{"compound": "rutile germanium oxide", "system": "niobium-for-germanium substitution, 1 in 16", "method": "r²SCAN", "calculated maximum gap around the Fermi energy [eV]": 2.236, "calculated E_LUMO − E_HOMO [eV]": 0.128, "experimental value": "undoped GeO2 (rutile, P42/mnm): optical gap 5.35 eV (direct-allowed transition)"}
{"compound": "Y6As5Bi", "space_group": "C2/m", "method": "BEEF-vdW", "DOS near EF (about ±0.4 eV) [states/eV per atom]": 0.140}
{"compound": "CrPd4Au4", "space_group": "I4/mmm", "method": "GGA-PBEsol", "remark": "not the ground state", "softest optical mode frequency at q = 0 (negative if unstable) [cm-1]": 82.79}
{"compound": "LiNbO2", "space_group": "P63/mmc", "system": "Sb substituting for Li, 1 in 8", "method": "r²SCAN", "total magnetic moment per cell [μB]": 2, "highest spin magnetic moment among all atomic sites [μB]": 0.530}
{"compound": "scheelite-type calcium molybdate", "space_group": "I4_1/a", "system": "iron-for-calcium substitution, 1 in 4", "method": "r²SCAN", "total magnetic moment per cell [μB]": 4, "highest spin magnetic moment among all atomic sites [μB]": 3.674}
{"compound": "V2WSi6(001) surface", "space_group": "C222", "system": "19.1 Å film", "method": "OFR2", "calculated energy band gap [eV]": 0.0}
{"compound": "WNi6Cu5", "space_group": "Cmmm", "method": "SevenNet-l3i5 (machine-learned potential)", "formation enthalpy [eV/atom]": 0.0}
{"compound": "MgAgAs-type TiPtGe", "system": "lanthanum-for-titanium substitution, 1 in 8", "method": "HSE", "remark": "doubtful: the moment doesn't fit the electron count, so bands are partly filled on this k-mesh", "calculated maximum gap around the Fermi energy [eV]": 1.167, "calculated E_LUMO − E_HOMO [eV]": 0.000, "total magnetic moment per cell [μB]": 0.749, "highest spin magnetic moment among all atomic sites [μB]": 0.078}
{"compound": "ZrHf2S6", "space_group": "P-31m", "method": "LDA", "electron effective mass m* [m_0]": 0.58}
{"compound": "HfAuCuIn", "system": "(110) surface slab, about 9 Å thick, with Ni for the outermost Cu", "method": "HSE", "electron work function [eV]": 4.3}
{"compound": "TiCo3", "system": "(0001) surface slab, about 8 Å thick, with Mn for the outermost Ti", "method": "WC", "DOS near EF (about ±0.2 eV) [states/eV per atom]": 1.275, "spin polarization P close to the Fermi level [%]": -10.63, "highest spin magnetic moment among all atomic sites [μB]": 2.001}
{"compound": "CaBiO3", "space_group": "R3", "method": "r²SCAN", "calculated maximum gap around the Fermi energy [eV]": 2.264, "calculated E_LUMO − E_HOMO [eV]": 2.264}
{"compound": "rock-salt strontium sulphide(001) surface", "space_group": "Fm-3m", "system": "12.0 Å film", "method": "HSE", "calculated lowest direct bandgap [eV]": 3.546, "experimental value": "bulk SrS (NaCl type, Fm-3m): smallest direct gap 4.83 eV (single crystal, 2 K, direct gap at X point)"}
{"compound": "orthorhombic copper germanium selenide", "space_group": "Imm2", "system": "lead-for-germanium substitution, 1 in 5", "method": "HSE", "DOS near EF (about ±0.4 eV) [states/eV per atom]": 0.127}
{"compound": "Tl3BO3 (thallium(I) orthoborate)", "space_group": "P6_3/m", "system": "silicon-for-boron substitution, 1 in 4", "method": "mBEEF", "calculated maximum gap around the Fermi energy [eV]": 1.167, "calculated E_LUMO − E_HOMO [eV]": 0.000}
{"compound": "M-type LuTaO4", "space_group": "C2/c", "method": "r²SCAN", "lattice constant a [Å]": 6.933, "cell length b [Å]": 10.85, "lattice constant c [Å]": 5.036}
{"compound": "BaPtIn3", "space_group": "I4mm", "system": "(100) surface, 7.1 Å film", "method": "GGA-PBEsol", "remark": "doubtful", "DOS near EF (about ±0.2 eV) [states/eV per atom]": 0.669}
{"compound": "Sc3C", "space_group": "R-3m", "system": "neutral carbon-site vacancy, 36-atom cell", "method": "GGA-PBEsol", "DOS near EF (about ±0.4 eV) [states/eV per atom]": 1.238}
{"compound": "Ba3SnO", "space_group": "Imma", "method": "HSE03", "calculated E_LUMO − E_HOMO [eV]": 0.000}
{"compound": "CsRhS2", "space_group": "C2/m", "method": "HSE", "remark": "doubtful", "electron effective mass m* [m_0]": 0.39}
{"compound": "Ba2MgAu4Zn3", "space_group": "P-4m2", "system": "neutral gold-site vacancy (site 3 of 3), 30-atom cell", "method": "r2SCAN+D3(BJ)", "DOS near EF (about ±0.4 eV) [states/eV per atom]": 0.481}
{"compound": "CuInGa3(010) surface", "space_group": "P2_1/m", "system": "7.8 Å film", "method": "LDA", "DOS near EF (about ±0.2 eV) [states/eV per atom]": 0.390}
{"compound": "ScZrS", "space_group": "P4/nmm", "system": "antimony-for-scandium substitution, 1 in 8", "method": "LDA", "DOS near EF (about ±0.4 eV) [states/eV per atom]": 0.729}
{"compound": "gamma titanium aluminide", "system": "barium-for-titanium substitution, 1 in 16", "method": "GGA-PBEsol", "DOS near EF (about ±0.4 eV) [states/eV per atom]": 0.909}
{"compound": "Pd3Ge4", "space_group": "R-3m", "method": "GGA-PBEsol", "softest optical mode frequency at q = 0 (negative if unstable) [cm-1]": 51.64}
{"compound": "Li2SiS3", "space_group": "Imm2", "method": "DD-RSH-CAM", "median of the energy distribution of optical transitions [eV]": 8.810}
{"compound": "A15 V3Pd", "system": "manganese-for-palladium substitution, 1 in 8", "method": "HISS", "DOS near EF (about ±0.4 eV) [states/eV per atom]": 0.651}
{"compound": "Ba3CaMg2(101) surface", "space_group": "P4/mmm", "system": "8.2 Å film", "method": "LDA", "electron work function [eV]": 2.7}
{"compound": "MgCdS2(010) surface", "space_group": "Pmc2_1", "system": "7.0 Å film", "method": "HISS", "calculated lowest direct bandgap [eV]": 3.949}
{"compound": "Mg7NiO8", "space_group": "P4/mmm", "system": "neutral magnesium-site vacancy (site 1 of 4), 32-atom cell", "method": "BLYP+U", "total magnetic moment per cell [μB]": 2, "highest spin magnetic moment among all atomic sites [μB]": 1.623}
{"compound": "RhPt5", "space_group": "Cmmm", "method": "r²SCAN", "formation enthalpy [eV/atom]": 0.0}
{"compound": "CsNa2F3(010) surface", "space_group": "Immm", "system": "6.9 Å film", "method": "r2SCAN+SOC", "EA [eV]": 0.6}